Within HSE06 (relaxed in HSE06), an H-occupied O vacancy in amorphous In-Sn oxide with In:Sn = 1:1 (remark: a learned potential made the glass; not checked against measurements) is found to have a standard deviation over sites of the reaction energy per H of filling the vacancy from H2 gas (charge 0 when empty and +1 when filled, Fermi level at the conduction band minimum) of 0.35 eV and a standard deviation over sites of the reaction energy per H of filling the vacancy from H2 gas (charge +2 when empty and +1 when filled, Fermi level at the conduction band minimum) of 0.36 eV. Within r2SCAN, an H-occupied O vacancy in amorphous In-W oxide with In:W = 14:1 (remark: a learned potential made the glass; not checked against measurements; only 4 of 12 sites gave a value) is found to have a standard deviation over sites of the reaction energy per H of filling the vacancy from H2 gas (charge 0 when empty and +1 when filled, Fermi level at the conduction band minimum) of 0.50 eV.